Simulation summary

## bare Cu(111) surface, reaction Hf(NMe2)4 → C8H23HfN4* + H* (by C-H scission; Hf(NMe2)4 = tetrakis(dimethylamido)hafnium) at a full inhibitor layer of HCOOH (bound by HCOOH → CHO2* + ½ H2; 6.7 per nm²), 1.48 nm² supercell, gas pressure 10 Pa
transition-state theory on rev-vdW-DF2//r2SCAN+rVV10 results
remark: not checked against measurements; an unconfirmed saddle; the inhibitors move aside, over an unknown barrier; with estimated vibrations
Arrhenius activation energy referenced to the adsorbed state at 250 °C: 0.56 eV
common logarithm of the forward reaction rate coefficient (per second, from the adsorbed state) at 250 °C: 7.7
log10(k_−1/s⁻¹) for the reverse step at 250 °C: 5.1
log10 of the reaction probability per impingement at T = 250 °C: -7.8

## Cl on O's site in amorphous In-Zn oxide (In:Zn = 1:5), charge +1, as a chloride ion, with Cl bonded to Zn at 2.39 Å, Zn at 2.42 Å, Zn at 2.44 Å, In at 2.72 Å
DFT-r2SCAN results
remark: a learned potential made the glass
wavenumber of the highest harmonic normal mode of the defect in a frozen host: 248 1/cm
Bader charge on that Cl atom: -0.66 e

## an isolated pair of neutral Ga and In atoms, lowest electronic state found, the interaction energy over the bare nuclei's repulsion
scalar-relativistic r2SCAN results
remark: not checked against measurements
Coulomb screening factor for atoms 2.2 Å apart: -7.52e-05
Coulomb screening factor for atoms 2.4 Å apart: -0.000140

## the Si-terminated fluorite NiSi2(111) / 8 N atoms per nm² / Si-terminated fluorite NiSi2(111) junction, listed from the bottom up, close-packed rows parallel, the two leads twinned
DFT-r2SCAN results
remark: an idealized interface; a lower structure may exist
Q_Bader/A of the N: -18.9 e/nm²

## non-crystalline Al2O3 with 7.2 surface OH groups per square nanometer, phenol adsorbed, A = 1.11 nm² per cell
transition-state theory on rev-vdW-DF2//r2SCAN+rVV10 results
remark: not checked against measurements; includes a surface proton's move; one patch of a glass that a learned potential made; the slab has a lower form
Arrhenius activation energy for molecular desorption (250 °C): 1.10 eV
150 °C rate constant for desorption as the intact molecule, as log10(k/s⁻¹): 5.0
250 °C rate constant for desorption as the intact molecule, as log10(k/s⁻¹): 7.6
350 °C rate constant for desorption as the intact molecule, as log10(k/s⁻¹): 9.2
450 °C rate constant for desorption as the intact molecule, as log10(k/s⁻¹): 10.4

## amorphous InGaZnO4 generated with a cooling rate of 270 K/ps, O atom (bonded to 1 In, 1 Ga and 1 Zn; 3.28 Å from the defect) at an O vacancy holding one H (charge +1; as H on metal; the missing O was bonded to 1 In, 1 Ga and 2 Zn; nearest metals Zn at 1.6 Å, In at 2.2 Å, Zn at 2.6 Å, Ga at 3.1 Å and In at 3.4 Å)
LAK on r2SCAN geometries results
remark: such values missed their lab check; a learned potential made the glass; includes a lasting rearrangement of the glass
¹⁷O C_Q: 5.41 MHz

## SiO2 on Si(001) under 1.5% biaxial tension, O atom (bonded to 2 Si at 1.63 Å with an angle of 151°; 6.0 Å from the defect's centre; 5.0 Å into the amorphous SiO2 from the interface) at interstitial H (charge +1; 4.7 Å into the amorphous SiO2 from the interface) in a stack
HSE06 ΔSCF results
remark: atoms' shifts narrowly missed their lab check; one small model of the interface
O 1s binding energy shift with respect to the same atom without the defect: 0.46 eV

## MgO, Y substituting for Mg, using elemental reference phases for the atomic chemical potentials
DFT-HSE06 results
remark: a lower state may be missing; a hybrid suits this metal reservoir poorly; not checked against measurements
defect formation energy at mid-gap: -0.53 eV
lowest-formation-energy charge state at midgap: 1 e
ΔEf(q = +1) with the Fermi energy at the VBM: -3.80 eV

## the gas-phase dissociative electron attachment e⁻ + InMe2Cl → InMeCl + CH3⁻
B2GP-PLYP-D3(BJ)//ωB97X-D3(BJ) results
remark: not checked against measurements
thermodynamic energy threshold E_thr at 0 K: 2.64 eV

## Au (Fm-3m), unsupported 0.41-nm-thick nanosheet with (100) faces, made, [011] transport, 2 ML slab, 300 K
PBEsol + non-self-consistent spin-orbit coupling on rescaled r2SCAN geometries results
remark: not checked against measurements
ballistic conductance normalised to width: 5.37 G₀/nm
specific ballistic conductance Gb/A: 1.02 ×10¹⁵ S/m²
(G_bal/A)/(G_bal/A)_bulk: 1.11
conductivity ratio σ/σ_bulk assuming equal, constant relaxation times: 1.15

## O vacancy in amorphous In–Zn–O with a cation ratio In:Zn of 1:1, avg. over sites
HSE06 (relaxed in HSE06) results
remark: a learned potential made the glass; not checked against measurements
lowest vacancy hopping barrier for a single hop in the +2 charge state: 0.58 eV

## N at the (11-21)[1-100] symmetric tilt grain boundary in hcp Ru, most stable interstitial site, one solute atom per 0.84 nm²
DFT-r2SCAN results
remark: this method missed its lab check
segregation energy with respect to the interstitial solute in bulk Ru (negative if bound): -0.55 eV